First-principles data

| Compound | Space group | System | Method | Remark | Result |
|---|---|---|---|---|---|
| monoclinic ZrSi2S6 | P21/c | - | r2SCAN+rVV10 | - | formation energy -1.09 eV per atom |
| tetragonal Pt2ZnIn | I4/mmm | - | r2SCAN+rVV10 | - | net magnetic moment 0.00 μB per atom |
| hexagonal Sc2MoFe3 | P63/mmc | - | r2SCAN | - | volume 15.4 Å³ per atom |
| orthorhombic Ti3Fe3Ir3Ga2Ge | Imm2 | - | r2SCAN | - | density 11.35 g/cm³; energy above competing phases 69 meV/atom; cohesive energy 5.48 eV/atom; states at Fermi level 0.20 per eV per atom |
| tetragonal Nb2CoPd5 | P-4m2 | - | r2SCAN | - | largest atomic moment 1.62 μB; magnetisation 0.00 T; size of the spin polarisation at Fermi level 0.00 %; lead of parallel spins over the best other order -15 meV per magnetic atom |
| tetragonal AlSi | I4/mmm | - | r2SCAN | - | density 2.94 g/cm³; energy above competing phases 308 meV/atom; cohesive energy 3.82 eV/atom; states at Fermi level 0.38 per eV per atom |
| tetragonal Y3Hf5Si5 | P4/mbm | - | r2SCAN | - | volume 20.5 Å³ per atom |
| monoclinic CuMn4SbTe3 | Cm | - | r2SCAN+rVV10 | - | bulk modulus 34 GPa |
| trigonal CaTi2CN2 | P-3m1 | - | r2SCAN | - | volume 11.0 Å³ per atom |
| orthorhombic Ca5SiAs2 | Pnma | no spin | r2SCAN | - | volume 27.4 Å³ per atom |
| tetragonal W5Si2 | P4/mmm | - | r2SCAN | - | calculated band gap 0.00 eV |
| PaPt2Sn | P63/mmc | - | LDA | - | formation energy -0.81 eV per atom |
| monoclinic Be2Al6O11 | P21 | - | r2SCAN | - | formation energy -3.23 eV per atom |
| monoclinic Ba2Fe3O6(O2) | C2 | (31-1) slab | r2SCAN+U | perhaps lowered by a distortion | surface energy 0.84 J/m² |
| orthorhombic Zr2AlSb2 | Imm2 | - | r2SCAN+rVV10 | - | volume 21.9 Å³ per atom |
| rhombohedral MgGaCl3 | R-3c | (02-21) slab | r2SCAN | - | surface energy 0.20 J/m² |